Task: estimate the B2GP-PLYP-D3(BJ)//ωB97X-D3(BJ) result for the gas-phase dissociative ionization e⁻ + AlMe3(NMe3) → AlMe3⁺ + NMe3 + 2 e⁻ (remark: not checked against measurements).
Answer: 0 K thermochemical threshold energy 10.04 eV

Task: estimate the r2SCAN ΔSCF on r2SCAN+rVV10 geometries result for a C atom (in C13H17HfO; bonded to 3 H and O) of the adsorbed product of the step O-H* + Hf(MeCp)2Me(OMe) → O-Hf(MeCp)2(OMe)* + CH4 on hydroxylated m-HfO2(-111) with terminal and bridging OH coverages of 2.3 and 2.3 nm⁻² (coverage = 0.76/nm2) (remark: not checked against measurements; the product may have lower forms).
Answer: core-level C 1s binding-energy shift (relative to C bonded to 3 H and O in gaseous Hf(MeCp)2Me(OMe)) -0.42 eV, initial-state part of the C 1s shift (relative to C bonded to 3 H and O in gaseous Hf(MeCp)2Me(OMe)) 0.79 eV and final-state (screening) part of the C 1s shift (relative to C bonded to 3 H and O in gaseous Hf(MeCp)2Me(OMe)) -1.21 eV